DFT results

Calculations on monoclinic PdSi6 (space group C2/m, No. 12) with r2SCAN meta-GGA yield an enthalpy of formation of -0.11 eV per atom.
Calculations on YCu3O3 (space group Pnna) with r2SCAN meta-GGA yield an enthalpy of formation of -1.68 eV per atom.